Relaxed structures from a DFT study of an O vacancy in amorphous In-Ga-Zn oxide (In:Ga:Zn = 1:3:6)

They can include metastable forms and reference structures, such as a clean host or a free molecule. Learned potentials proposed many of the starting structures, and made any amorphous part.

A periodic cell (Ga21In7O83Zn42, charge +2), relaxed in r2SCAN:
153
Lattice="12.5908 0 0 0 12.5908 0 0 0 12.5908" pbc="T T T"
Zn 4.375 1.34 0.018
O 2.77 7.318 0.139
Zn 1.496 0.335 0.345
O 10.93 4.17 0.264
Zn 0.169 3.615 0.406
Ga 1.239 6.402 0.526
O 10.606 9.354 0.597
O 8.246 3.951 1.031
Zn 10.768 7.429 0.979
Ga 9.512 0.69 1.243
Ga 11.763 10.706 1.176
O 7.725 0.177 1.261
Zn 8.923 10.301 1.341
Ga 6.499 3.215 1.411
O 1.348 4.759 1.435
O 5.428 8.99 1.459
Zn 4.682 10.861 1.453
O 3.754 2.163 1.58
In 7.516 6.021 1.563
O 0.001 7.223 1.593
O 5.756 4.881 1.693
O 10.329 11.732 1.673
O 2.917 10.11 1.792
In 3.526 8.176 1.876
Zn 9.996 3.764 2.047
O 9.442 6.604 2.071
Zn 2.763 3.622 2.177
O 1.797 0.077 2.292
O 9.903 1.845 2.618
O 0.118 10.236 2.67
Zn 6.745 0.426 2.931
O 5.016 12.098 2.888
Zn 3.597 0.913 2.989
O 6.566 2.345 3.002
Ga 1.807 10.886 3.009
O 8.045 10.131 3.051
Zn 0.303 4.675 3.249
O 3.374 6.676 3.213
Zn 12.586 8.351 3.211
Zn 6.514 8.931 3.165
Zn 0.656 1.154 3.344
O 1.207 2.929 3.325
Zn 4.896 5.522 3.311
O 11.021 4.609 3.433
O 6.771 6.971 3.359
Ga 10.16 6.215 3.714
O 3.742 3.952 3.89
Ga 10.191 1.102 4.258
O 11.094 7.653 4.314
O 1.473 8.373 4.446
In 5.415 2.902 4.621
O 5.371 9.501 4.601
Ga 8.325 11.008 4.632
O 11.972 0.926 4.656
Ga 2.32 6.81 4.744
O 2.527 11.11 4.685
O 7.311 12.585 4.79
O 4.146 1.175 4.885
O 1.177 5.324 4.944
O 8.965 5.542 4.946
In 4.665 11.43 4.861
O 9.942 11.918 4.902
Zn 2.216 3.507 4.969
Ga 7.245 6.173 4.958
O 5.832 5.008 5.092
O 9.356 2.106 5.559
Zn 1.642 9.774 5.832
O 12.281 10.15 5.883
Zn 9.784 3.979 5.968
O 7.901 9.96 6.068
Ga 11.332 11.678 6.145
Ga 7.85 1.196 6.165
Zn 12.437 2.048 6.185
In 11.311 8.369 6.23
Zn 6.157 8.917 6.238
O 6.561 2.489 6.292
O 3.29 6.718 6.276
O 1.816 2.284 6.38
O 7.059 7.131 6.531
Zn 4.68 5.405 6.596
O 11.64 3.761 6.72
Zn 0.213 5.457 6.696
O 4.936 11.842 6.871
In 3.744 1.132 6.984
O 12.107 0.368 7.217
O 3.999 3.663 7.383
O 12.534 7.237 7.361
O 8.864 4.857 7.506
O 9.617 8.134 7.515
Ga 8.481 6.682 7.597
O 2.244 9.209 7.63
Ga 8.815 9.853 7.637
O 10.298 10.957 7.642
O 4.88 8.95 7.698
O 7.983 0.577 7.902
Ga 3.498 7.689 7.85
Zn 5.918 3.011 7.988
Zn 2.1 3.374 7.957
Zn 3.597 10.693 7.982
O 2.518 12.381 7.997
Ga 0.884 0.351 8.448
O 4.699 6.251 8.427
O 0.932 4.833 8.475
In 6.218 12.326 8.627
O 5.031 1.465 8.73
Zn 11.965 3.504 8.686
Zn 0.811 8.297 8.731
O 7.555 10.026 8.954
O 0.862 2.115 9.114
Ga 10.976 11.645 9.236
Zn 4.175 4.536 9.259
Ga 8.924 4.49 9.283
Zn 5.766 9.323 9.373
O 6.081 4.277 9.542
O 8.074 6.315 9.483
O 2.414 7.208 9.518
O 4.884 11.053 9.552
O 0.221 11.673 9.633
O 10.64 0.813 9.658
Zn 8.767 1.155 9.69
O 10.686 4.385 9.813
Zn 6.058 6.447 9.791
Ga 1.676 5.561 10.007
O 8.376 3.059 10.32
O 2.763 4.076 10.41
O 0.134 8.925 10.413
O 10.187 10.514 10.435
Zn 8.337 10.687 10.604
O 7.441 12.548 10.597
Zn 1.973 2.293 10.758
O 5.29 8.06 10.751
Zn 6.459 3.038 10.862
Ga 0.911 10.495 10.934
O 2.677 10.113 11.042
Zn 3.798 11.681 10.968
Zn 3.25 8.249 11.053
Zn 8.671 7.007 11.186
Zn 10.989 8.968 11.201
Zn 11.537 1.226 11.283
Zn 11.287 5.413 11.311
O 2.853 0.728 11.529
O 0.607 5.673 11.499
O 10.46 7.121 11.587
Zn 9.34 3.257 12.068
O 9.878 1.421 12.239
O 0.492 1.943 12.155
Zn 6.311 8.694 12.349
Ga 6.9 12.159 12.332
O 7.288 7.024 12.382
O 7.562 10.312 12.377
O 0.27 11.422 12.447
O 6.09 2.254 12.463
O 5.085 12.013 12.524

A periodic cell (Ga21In7O83Zn42, charge +2), relaxed in HSE06:
153
Lattice="12.5908 0 0 0 12.5908 0 0 0 12.5908" pbc="T T T"
O 2.771 7.312 0.136
Zn 1.528 0.361 0.346
O 10.934 4.169 0.25
Zn 0.181 3.637 0.366
Ga 1.242 6.396 0.52
O 10.626 9.353 0.636
O 8.253 3.956 1.035
Zn 10.767 7.422 0.97
Ga 11.777 10.715 1.184
O 7.718 0.177 1.252
Ga 9.503 0.685 1.259
Ga 6.519 3.24 1.414
O 1.351 4.762 1.427
Zn 8.949 10.298 1.388
O 3.61 2.093 1.511
In 7.528 6.031 1.533
O 5.437 8.986 1.465
Zn 4.687 10.857 1.462
O 0.008 7.228 1.568
O 5.773 4.903 1.682
O 10.345 11.741 1.675
In 3.545 8.17 1.845
O 2.931 10.093 1.816
Zn 10.011 3.738 2.043
O 9.443 6.587 2.054
Zn 2.765 3.615 2.163
O 1.775 0.059 2.303
O 9.847 1.829 2.648
O 0.124 10.231 2.675
Zn 6.748 0.426 2.937
O 5.019 12.087 2.901
Zn 3.595 0.903 2.969
O 6.5 2.338 2.979
Ga 1.805 10.882 3.006
O 8.078 10.127 3.111
O 3.389 6.727 3.228
Zn 12.585 8.344 3.185
Zn 6.54 8.926 3.168
Zn 0.649 1.179 3.32
O 1.229 2.942 3.334
Zn 0.32 4.672 3.261
Zn 4.9 5.544 3.299
O 6.808 6.97 3.337
O 11.038 4.61 3.406
Ga 10.156 6.196 3.692
O 3.764 3.959 3.85
Ga 10.18 1.092 4.287
O 11.078 7.643 4.275
O 1.393 8.347 4.507
O 11.959 0.995 4.62
In 5.407 2.916 4.617
O 5.415 9.502 4.612
Ga 8.324 11.007 4.695
O 2.533 11.076 4.683
O 7.337 0.008 4.791
Ga 2.324 6.831 4.75
In 4.652 11.39 4.843
O 4.128 1.197 4.853
O 8.974 5.522 4.929
Ga 7.264 6.165 4.933
Zn 2.247 3.522 4.959
O 1.209 5.327 4.954
O 9.95 11.911 4.958
O 5.839 5.022 5.07
O 9.338 2.096 5.581
Zn 1.611 9.782 5.85
Zn 9.792 3.963 5.974
O 12.246 10.131 5.965
Ga 7.82 1.216 6.17
Zn 12.45 2.038 6.173
In 11.364 8.3 6.178
O 7.883 10.02 6.173
Ga 11.275 11.632 6.242
O 6.532 2.504 6.282
O 3.324 6.783 6.258
Zn 6.174 8.915 6.258
O 1.834 2.291 6.374
O 7.083 7.125 6.504
Zn 4.708 5.478 6.579
O 11.649 3.749 6.719
Zn 0.234 5.434 6.703
O 4.907 11.85 6.835
In 3.639 1.066 6.893
O 12.093 0.364 7.208
O 3.971 3.791 7.363
O 12.542 7.209 7.37
O 9.661 8.077 7.426
O 8.87 4.84 7.499
Ga 8.495 6.661 7.575
O 2.243 9.201 7.64
O 4.88 8.988 7.703
Ga 8.849 9.759 7.69
O 10.259 10.956 7.744
Ga 3.503 7.717 7.849
O 7.898 0.613 7.92
Zn 5.803 3.04 7.948
O 2.452 12.314 7.919
Zn 2.122 3.367 7.969
Zn 3.602 10.683 7.979
Ga 0.861 0.336 8.444
O 4.727 6.321 8.426
O 0.928 4.813 8.484
O 4.854 1.501 8.629
In 6.108 12.454 8.601
Zn 11.966 3.499 8.682
Zn 0.811 8.287 8.733
O 0.881 2.096 9.095
O 7.718 9.613 9.114
Zn 4.163 4.622 9.24
Ga 8.931 4.484 9.273
Ga 10.963 11.658 9.316
Zn 5.803 9.341 9.361
O 6.055 4.29 9.521
O 8.088 6.292 9.456
O 2.409 7.186 9.519
O 4.931 11.08 9.534
O 10.62 0.836 9.67
Zn 8.739 1.145 9.705
O 0.21 11.705 9.672
O 10.683 4.377 9.814
Zn 6.077 6.479 9.795
Ga 1.663 5.548 10.007
O 8.367 3.072 10.324
O 2.768 4.079 10.387
O 0.133 8.954 10.403
Zn 8.341 10.643 10.615
O 10.21 10.583 10.565
O 7.427 12.496 10.579
Zn 1.995 2.277 10.737
O 5.291 8.084 10.756
Zn 6.467 3.139 10.892
Ga 0.925 10.506 10.941
Zn 3.258 8.234 11.04
O 2.688 10.106 11.011
Zn 3.823 11.653 10.98
Zn 8.671 7.069 11.118
Zn 11.012 8.99 11.235
Zn 11.533 1.238 11.298
Zn 11.274 5.432 11.301
O 2.877 0.712 11.502
O 0.602 5.658 11.501
O 10.452 7.142 11.575
O 0.509 1.952 12.137
Zn 9.345 3.255 12.067
O 9.888 1.428 12.269
Ga 6.918 12.113 12.331
O 7.312 7.02 12.354
Zn 6.322 8.681 12.355
O 7.58 10.296 12.412
O 6.066 2.321 12.463
O 0.31 11.411 12.471
O 5.103 12.004 12.527
Zn 4.399 1.34 12.587

A periodic cell (Ga21In7O83Zn42, charge +2), relaxed in r2SCAN:
153
Lattice="12.5908 0 0 0 12.5908 0 0 0 12.5908" pbc="T T T"
Zn 4.399 1.385 0.059
O 2.794 7.363 0.18
O 10.954 4.216 0.305
Zn 1.52 0.381 0.386
Zn 0.193 3.66 0.447
Ga 1.263 6.447 0.567
O 10.63 9.399 0.639
Zn 10.792 7.474 1.02
O 8.27 3.996 1.072
Ga 11.787 10.752 1.217
O 7.749 0.222 1.302
Ga 9.536 0.735 1.284
Zn 8.947 10.346 1.382
Ga 6.523 3.26 1.452
O 1.372 4.804 1.476
O 5.452 9.035 1.5
Zn 4.706 10.906 1.494
O 3.778 2.208 1.621
In 7.54 6.066 1.604
O 0.024 7.268 1.634
O 5.78 4.926 1.734
O 10.354 11.777 1.714
O 2.942 10.156 1.833
In 3.55 8.221 1.917
Zn 10.02 3.809 2.088
O 9.466 6.649 2.112
Zn 2.787 3.667 2.218
O 1.821 0.123 2.333
O 9.927 1.89 2.659
O 0.142 10.281 2.711
O 5.04 12.143 2.929
Zn 6.769 0.472 2.972
Zn 3.621 0.959 3.03
O 6.59 2.39 3.043
Ga 1.831 10.931 3.05
O 8.069 10.176 3.092
Zn 6.538 8.976 3.206
Zn 0.327 4.721 3.29
O 3.398 6.721 3.254
Zn 0.019 8.396 3.252
Zn 0.68 1.199 3.385
O 1.23 2.975 3.366
Zn 4.92 5.567 3.352
O 6.794 7.016 3.4
O 11.046 4.654 3.474
Ga 10.184 6.26 3.755
O 3.766 3.997 3.931
Ga 10.215 1.147 4.299
O 11.118 7.699 4.355
O 1.497 8.418 4.487
O 5.395 9.546 4.642
O 11.996 0.971 4.697
In 5.439 2.947 4.662
Ga 8.349 11.053 4.673
O 2.551 11.155 4.726
O 7.335 0.04 4.831
Ga 2.344 6.856 4.785
O 4.17 1.22 4.926
In 4.689 11.475 4.902
O 9.966 11.963 4.943
Zn 2.239 3.552 5.01
O 1.201 5.37 4.985
O 8.989 5.587 4.987
Ga 7.27 6.218 4.999
O 5.856 5.053 5.134
O 9.38 2.151 5.6
Zn 1.666 9.819 5.873
O 12.305 10.195 5.924
Zn 9.809 4.024 6.009
O 7.925 10.005 6.109
Ga 7.874 1.241 6.206
Zn 12.461 2.093 6.226
Ga 11.356 11.723 6.186
O 6.585 2.534 6.333
O 3.314 6.764 6.317
In 11.335 8.415 6.271
Zn 6.181 8.963 6.279
O 1.84 2.329 6.421
Zn 4.704 5.45 6.637
O 7.083 7.176 6.572
Zn 0.237 5.503 6.737
O 11.664 3.806 6.761
O 4.96 11.887 6.912
In 3.768 1.177 7.025
O 12.131 0.414 7.258
O 4.023 3.709 7.424
O 12.558 7.282 7.402
O 8.888 4.902 7.547
Ga 8.505 6.728 7.638
O 9.641 8.18 7.556
O 4.904 8.996 7.739
O 2.268 9.254 7.671
Ga 8.839 9.898 7.678
O 10.322 11.002 7.683
O 8.007 0.622 7.943
Ga 3.522 7.735 7.891
Zn 5.941 3.056 8.029
Zn 2.124 3.419 7.998
Zn 3.621 10.738 8.023
O 2.542 12.426 8.037
Ga 0.908 0.396 8.489
O 0.956 4.878 8.516
O 4.723 6.296 8.468
Zn 11.989 3.549 8.727
In 6.242 12.371 8.668
O 5.055 1.51 8.771
Zn 0.835 8.342 8.772
O 7.579 10.071 8.995
O 0.886 2.16 9.155
Ga 8.948 4.535 9.324
Zn 4.199 4.581 9.301
Ga 11 11.69 9.277
Zn 5.79 9.369 9.414
O 8.098 6.36 9.524
O 6.105 4.322 9.583
O 2.438 7.253 9.559
O 4.908 11.098 9.593
O 10.664 0.858 9.699
Zn 8.791 1.2 9.731
O 0.245 11.718 9.674
Zn 6.082 6.492 9.832
O 10.71 4.43 9.854
Ga 1.7 5.606 10.049
O 8.4 3.104 10.361
O 2.787 4.121 10.451
O 0.158 8.97 10.454
O 10.21 10.559 10.476
O 7.465 0.003 10.638
Zn 8.361 10.732 10.645
Zn 1.997 2.338 10.799
O 5.314 8.105 10.792
Zn 6.483 3.083 10.903
Ga 0.935 10.54 10.974
Zn 3.822 11.726 11.009
Zn 3.274 8.295 11.094
O 2.701 10.158 11.083
Zn 8.695 7.052 11.227
Zn 11.013 9.013 11.242
Zn 11.561 1.271 11.324
Zn 11.311 5.458 11.352
O 0.631 5.718 11.54
O 2.877 0.773 11.57
O 10.484 7.166 11.629
Zn 9.364 3.302 12.109
O 0.516 1.988 12.196
O 9.902 1.466 12.28
O 7.312 7.069 12.423
Zn 6.335 8.739 12.39
O 7.586 10.357 12.418
Ga 6.924 12.204 12.373
O 6.114 2.299 12.504
O 0.294 11.467 12.489
O 5.108 12.058 12.565

A periodic cell (Ga21In7O83Zn42, charge +2), relaxed in HSE06:
153
Lattice="12.5908 0 0 0 12.5908 0 0 0 12.5908" pbc="T T T"
Zn 4.423 1.386 0.038
O 2.795 7.357 0.177
O 10.957 4.214 0.291
Zn 1.552 0.405 0.386
Zn 0.205 3.682 0.407
Ga 1.266 6.441 0.561
O 10.649 9.398 0.678
Zn 10.791 7.467 1.011
O 8.277 4.001 1.076
Ga 11.801 10.76 1.225
O 7.742 0.222 1.293
Ga 9.527 0.73 1.3
Zn 8.973 10.343 1.429
Ga 6.542 3.285 1.455
O 1.375 4.808 1.468
O 5.461 9.031 1.506
Zn 4.711 10.902 1.504
O 3.638 2.14 1.553
In 7.552 6.076 1.575
O 0.032 7.273 1.609
O 5.796 4.949 1.723
O 10.369 11.786 1.716
In 3.569 8.215 1.886
O 2.955 10.139 1.857
Zn 10.035 3.783 2.084
O 9.467 6.632 2.095
Zn 2.79 3.661 2.204
O 1.8 0.105 2.344
O 9.871 1.874 2.689
O 0.148 10.277 2.716
O 5.044 12.133 2.942
Zn 6.772 0.472 2.978
Zn 3.619 0.949 3.01
O 6.525 2.383 3.021
Ga 1.829 10.928 3.047
Zn 0.019 8.389 3.226
Zn 6.564 8.971 3.209
O 8.102 10.172 3.152
Zn 0.344 4.717 3.302
Zn 4.925 5.589 3.34
O 3.414 6.772 3.269
Zn 0.673 1.224 3.361
O 1.253 2.987 3.375
O 11.062 4.655 3.447
O 6.832 7.015 3.378
Ga 10.181 6.241 3.733
O 3.788 4.005 3.892
Ga 10.204 1.137 4.328
O 11.102 7.688 4.316
O 1.418 8.392 4.548
O 11.983 1.041 4.661
In 5.431 2.962 4.658
O 5.439 9.547 4.653
O 2.557 11.122 4.723
Ga 8.348 11.052 4.736
O 7.361 0.053 4.832
Ga 2.348 6.876 4.791
O 4.152 1.243 4.894
In 4.676 11.435 4.884
Zn 2.271 3.567 5
O 1.233 5.372 4.995
O 8.998 5.567 4.97
Ga 7.288 6.211 4.974
O 9.974 11.956 4.999
O 5.864 5.067 5.111
O 9.362 2.141 5.622
Zn 1.635 9.827 5.89
Zn 9.816 4.008 6.016
O 12.27 10.176 6.006
Ga 7.844 1.261 6.212
Zn 12.474 2.083 6.213
In 11.388 8.345 6.219
O 7.907 10.065 6.214
O 6.556 2.549 6.324
O 3.348 6.828 6.299
Zn 6.198 8.961 6.3
Ga 11.299 11.677 6.284
O 1.858 2.337 6.415
O 7.107 7.17 6.545
Zn 4.732 5.523 6.62
Zn 0.258 5.479 6.744
O 11.673 3.795 6.76
In 3.663 1.111 6.934
O 4.931 11.896 6.876
O 12.117 0.409 7.248
O 3.995 3.836 7.404
O 12.566 7.254 7.411
O 8.894 4.886 7.54
O 9.685 8.122 7.467
Ga 8.519 6.706 7.616
O 4.904 9.033 7.744
O 2.267 9.246 7.681
Ga 8.873 9.804 7.731
O 10.283 11.001 7.785
Ga 3.527 7.762 7.89
O 7.922 0.659 7.962
Zn 5.826 3.085 7.989
Zn 2.146 3.412 8.01
Zn 3.626 10.728 8.021
O 2.476 12.359 7.96
Ga 0.885 0.381 8.485
O 0.952 4.858 8.525
O 4.751 6.366 8.467
In 6.132 12.499 8.642
O 4.878 1.546 8.67
Zn 11.99 3.545 8.723
Zn 0.835 8.332 8.774
O 0.905 2.141 9.136
O 7.742 9.658 9.155
Ga 8.955 4.529 9.314
Zn 4.187 4.667 9.281
Zn 5.827 9.386 9.402
Ga 10.987 11.703 9.357
O 8.112 6.337 9.498
O 6.079 4.335 9.562
O 2.433 7.232 9.56
O 4.955 11.126 9.575
O 10.644 0.881 9.711
Zn 8.764 1.19 9.746
O 0.234 11.75 9.713
Zn 6.101 6.524 9.836
O 10.707 4.423 9.855
Ga 1.687 5.593 10.048
O 8.391 3.117 10.365
O 2.792 4.125 10.428
O 0.157 8.999 10.444
O 10.234 10.628 10.607
O 7.45 12.541 10.621
Zn 8.365 10.688 10.657
Zn 2.019 2.322 10.778
O 5.315 8.129 10.797
Zn 6.491 3.184 10.933
Ga 0.949 10.551 10.982
Zn 3.847 11.699 11.021
Zn 3.282 8.279 11.081
O 2.712 10.152 11.052
Zn 8.695 7.114 11.159
Zn 11.556 1.284 11.339
Zn 11.298 5.476 11.342
Zn 11.036 9.035 11.276
O 2.901 0.757 11.544
O 0.626 5.703 11.542
O 10.476 7.187 11.616
Zn 9.369 3.301 12.109
O 0.533 1.997 12.178
O 9.912 1.473 12.31
O 7.337 7.065 12.396
Zn 6.346 8.726 12.396
Ga 6.941 12.158 12.372
O 6.09 2.365 12.504
O 7.604 10.341 12.454
O 0.334 11.456 12.512
O 5.127 12.049 12.569

A periodic cell (Ga21In7O83Zn42, charge +2), relaxed in r2SCAN:
153
Lattice="12.5908 0 0 0 12.5908 0 0 0 12.5908" pbc="T T T"
Zn 4.402 1.37 0.046
O 2.789 7.35 0.16
O 10.94 4.199 0.288
Zn 1.514 0.368 0.365
Zn 0.189 3.67 0.42
Ga 1.259 6.435 0.55
O 10.626 9.386 0.67
Zn 10.779 7.456 1.008
O 8.25 3.979 1.064
Ga 11.787 10.745 1.222
O 7.744 0.2 1.295
Ga 9.529 0.722 1.278
Ga 6.495 3.245 1.45
Zn 8.95 10.338 1.417
O 1.376 4.796 1.462
O 5.457 9.02 1.498
Zn 4.715 10.893 1.495
O 3.83 2.222 1.613
In 7.528 6.05 1.566
O 0.021 7.265 1.604
O 5.762 4.919 1.719
O 10.36 11.776 1.727
O 2.946 10.145 1.825
In 3.552 8.208 1.89
Zn 10.005 3.785 2.076
O 9.455 6.612 2.084
Zn 2.8 3.664 2.199
O 1.834 0.124 2.316
O 9.884 1.873 2.664
O 0.151 10.282 2.714
O 5.045 12.137 2.921
Zn 6.777 0.464 2.971
Zn 3.627 0.959 3.007
O 6.592 2.382 3.043
Ga 1.84 10.934 3.038
O 8.085 10.158 3.139
Zn 0.028 8.387 3.213
Zn 6.543 8.965 3.204
O 1.259 2.965 3.348
Zn 0.332 4.694 3.281
Zn 4.915 5.577 3.344
O 3.388 6.736 3.256
Zn 0.675 1.198 3.354
O 11.05 4.63 3.449
O 6.793 7.003 3.375
Ga 10.182 6.231 3.725
O 3.77 4.005 3.918
Ga 10.201 1.13 4.303
O 11.107 7.686 4.292
O 1.43 8.393 4.532
O 5.422 9.556 4.648
O 11.985 1.014 4.656
In 5.434 2.947 4.653
Ga 8.334 11.037 4.725
O 2.561 11.136 4.717
O 7.317 0.025 4.838
Ga 2.328 6.852 4.787
O 4.156 1.22 4.904
In 4.702 11.479 4.898
Zn 2.25 3.548 5
O 1.202 5.352 4.981
O 8.995 5.571 4.971
Ga 7.278 6.21 4.974
O 9.956 11.954 4.989
O 5.864 5.049 5.121
O 9.354 2.134 5.601
Zn 1.656 9.829 5.877
Zn 9.801 4.001 6.002
O 12.289 10.182 5.968
Ga 7.849 1.232 6.213
Zn 12.459 2.079 6.205
In 11.389 8.35 6.208
O 7.898 10.044 6.203
O 6.544 2.511 6.343
O 3.327 6.788 6.3
Zn 6.185 8.953 6.288
Ga 11.308 11.678 6.257
O 1.839 2.327 6.414
O 7.089 7.168 6.548
Zn 4.719 5.481 6.62
Zn 0.235 5.465 6.734
O 11.655 3.784 6.755
O 4.948 11.912 6.91
In 3.718 1.168 6.99
O 12.123 0.405 7.241
O 4.002 3.763 7.404
O 12.589 7.25 7.388
O 8.865 4.864 7.529
O 9.686 8.111 7.472
Ga 8.51 6.697 7.611
O 4.896 9.018 7.736
O 2.262 9.252 7.673
Ga 8.871 9.799 7.722
O 10.297 10.983 7.766
Ga 3.516 7.745 7.884
O 7.969 0.622 7.957
Zn 5.885 3.088 8.017
Zn 2.125 3.415 7.999
Zn 3.629 10.731 8.02
O 2.521 12.396 8.013
Ga 0.896 0.381 8.479
O 0.932 4.852 8.519
O 4.736 6.328 8.456
Zn 11.973 3.517 8.723
In 6.171 12.469 8.678
O 4.956 1.559 8.764
Zn 0.825 8.333 8.763
O 0.891 2.144 9.143
O 7.731 9.673 9.146
Ga 8.935 4.515 9.31
Zn 4.176 4.633 9.287
Ga 10.986 11.707 9.337
Zn 5.825 9.359 9.397
O 8.104 6.334 9.495
O 2.423 7.234 9.549
O 6.08 4.34 9.579
O 4.95 11.095 9.588
O 10.66 0.898 9.681
O 0.237 11.734 9.693
Zn 8.775 1.183 9.75
O 10.695 4.41 9.846
Zn 6.091 6.504 9.835
Ga 1.675 5.593 10.041
O 8.373 3.093 10.355
O 2.781 4.119 10.44
O 0.14 8.973 10.436
O 10.24 10.646 10.613
O 7.462 12.53 10.616
Zn 8.369 10.667 10.665
Zn 2.009 2.325 10.782
O 5.298 8.106 10.789
Zn 6.458 3.128 10.913
O 2.702 10.144 11.041
Ga 0.934 10.532 10.966
Zn 3.832 11.698 11.009
Zn 3.277 8.278 11.072
Zn 8.688 7.097 11.167
Zn 11.549 1.308 11.315
Zn 11.28 5.457 11.339
Zn 11.012 9.03 11.265
O 0.608 5.697 11.534
O 2.882 0.756 11.559
O 10.474 7.178 11.611
Zn 9.338 3.292 12.102
O 0.52 1.987 12.183
O 9.886 1.455 12.272
O 7.309 7.048 12.379
Zn 6.332 8.722 12.381
O 7.587 10.332 12.449
Ga 6.927 12.168 12.366
O 6.116 2.288 12.488
O 0.314 11.436 12.499
O 5.109 12.04 12.557

A periodic cell (Ga21In7O83Zn42, charge +2), relaxed in HSE06:
153
Lattice="12.5908 0 0 0 12.5908 0 0 0 12.5908" pbc="T T T"
Zn 4.42 1.377 0.031
O 2.791 7.348 0.173
O 10.955 4.207 0.287
Zn 1.556 0.405 0.389
Zn 0.202 3.673 0.401
Ga 1.262 6.432 0.557
O 10.647 9.391 0.673
Zn 10.787 7.459 1.006
O 8.277 3.992 1.071
Ga 11.8 10.753 1.221
O 7.739 0.214 1.288
Ga 9.524 0.721 1.296
Zn 8.971 10.333 1.426
O 3.595 2.112 1.535
Ga 6.545 3.278 1.45
O 1.37 4.799 1.464
O 5.457 9.022 1.501
Zn 4.705 10.893 1.498
In 7.549 6.069 1.57
O 0.027 7.262 1.606
O 5.796 4.939 1.718
O 10.366 11.778 1.714
In 3.566 8.205 1.882
O 2.95 10.128 1.856
Zn 10.034 3.774 2.079
O 9.463 6.626 2.092
Zn 2.78 3.647 2.199
O 1.789 0.09 2.346
O 9.867 1.865 2.686
O 0.142 10.264 2.713
O 5.037 12.123 2.938
Zn 6.767 0.459 2.973
Zn 3.611 0.936 3.005
O 6.511 2.37 3.012
Ga 1.823 10.915 3.047
O 8.098 10.163 3.148
Zn 0.013 8.378 3.223
Zn 6.559 8.963 3.205
Zn 0.339 4.711 3.298
Zn 4.919 5.577 3.333
O 3.41 6.762 3.265
Zn 0.666 1.214 3.359
O 1.243 2.979 3.373
O 11.057 4.647 3.444
O 6.828 7.006 3.373
Ga 10.175 6.233 3.729
O 3.783 3.99 3.881
Ga 10.199 1.127 4.324
O 11.099 7.677 4.314
O 1.414 8.383 4.543
O 5.436 9.539 4.649
O 11.977 1.029 4.661
In 5.425 2.951 4.654
Ga 8.343 11.041 4.733
O 2.554 11.11 4.722
O 7.356 0.043 4.827
Ga 2.345 6.868 4.788
O 4.146 1.233 4.888
In 4.672 11.425 4.88
Zn 2.266 3.558 4.995
O 1.231 5.364 4.991
O 8.992 5.557 4.965
Ga 7.282 6.201 4.968
O 9.968 11.947 4.996
O 5.857 5.056 5.104
O 9.357 2.132 5.618
Zn 1.63 9.816 5.889
Zn 9.811 3.999 6.011
O 12.266 10.167 6.002
Ga 7.839 1.251 6.207
Zn 12.47 2.074 6.212
In 11.384 8.336 6.217
O 7.902 10.056 6.212
O 6.55 2.538 6.319
O 3.345 6.82 6.295
Zn 6.194 8.95 6.295
Ga 11.296 11.669 6.279
O 1.854 2.328 6.411
O 7.101 7.159 6.54
Zn 4.729 5.515 6.616
Zn 0.255 5.471 6.74
O 11.669 3.786 6.756
In 3.659 1.102 6.93
O 4.928 11.888 6.871
O 12.112 0.399 7.247
O 3.992 3.828 7.398
O 12.564 7.246 7.408
O 8.889 4.875 7.536
O 9.679 8.111 7.462
Ga 8.513 6.695 7.61
O 4.9 9.024 7.741
O 2.264 9.237 7.679
Ga 8.869 9.794 7.728
O 10.28 10.99 7.781
Ga 3.523 7.753 7.887
O 7.919 0.648 7.957
Zn 5.822 3.076 7.984
Zn 2.143 3.404 8.005
Zn 3.623 10.719 8.016
O 2.472 12.35 7.956
Ga 0.882 0.372 8.482
O 0.947 4.849 8.521
O 4.748 6.357 8.463
In 6.128 12.491 8.638
O 4.874 1.538 8.666
Zn 11.986 3.536 8.719
Zn 0.831 8.325 8.772
O 0.902 2.133 9.131
O 7.74 9.645 9.153
Ga 8.95 4.519 9.31
Zn 4.184 4.658 9.276
Zn 5.824 9.377 9.398
Ga 10.984 11.694 9.351
O 8.107 6.328 9.492
O 6.076 4.325 9.557
O 2.43 7.223 9.556
O 4.952 11.116 9.57
O 10.641 0.872 9.707
Zn 8.76 1.18 9.742
O 0.231 11.742 9.71
Zn 6.097 6.516 9.832
O 10.701 4.413 9.852
Ga 1.683 5.584 10.044
O 8.386 3.107 10.362
O 2.789 4.115 10.422
O 0.155 8.991 10.443
O 10.231 10.621 10.602
O 7.447 12.532 10.617
Zn 8.362 10.679 10.652
Zn 2.016 2.312 10.773
O 5.311 8.12 10.793
Zn 6.487 3.176 10.928
O 2.709 10.142 11.049
Ga 0.946 10.545 10.981
Zn 3.844 11.689 11.016
Zn 3.278 8.271 11.077
Zn 8.691 7.108 11.152
Zn 11.555 1.272 11.336
Zn 11.294 5.469 11.337
Zn 11.033 9.028 11.272
O 2.898 0.747 11.535
O 0.623 5.695 11.537
O 10.473 7.18 11.611
Zn 9.369 3.291 12.102
O 0.531 1.989 12.173
O 9.911 1.464 12.307
O 7.334 7.056 12.39
Zn 6.342 8.717 12.392
O 7.602 10.332 12.45
Ga 6.938 12.147 12.368
O 6.082 2.361 12.501
O 0.332 11.451 12.51
O 5.123 12.039 12.564
